Calculated properties

When O vacancy near the amorphous Al₂O₃/amorphous SiO₂ interface (0.1 Å into the amorphous SiO2 from interface 2, at a site bonded to 1 Al + 1 Si) is calculated with HSE06 (remark: one site in one model; a nearby site is lower; a lower state of another sort isn't counted; includes a wider rearrangement of the stack; not converged with the cell's size; this method missed its lab check), the Fermi level above the amorphous Al₂O₃ VBM at which charge states +2 and 0 have equal formation energy is 1.74 eV, the thermodynamic transition level (+2/0), energy below the conduction band minimum of amorphous Al₂O₃ is 3.70 eV, the Fermi level above the amorphous SiO₂ VBM at which charge states +2 and 0 have equal formation energy is 2.22 eV and the thermodynamic transition level (+2/0), energy below the conduction band minimum of amorphous SiO₂ is 5.25 eV.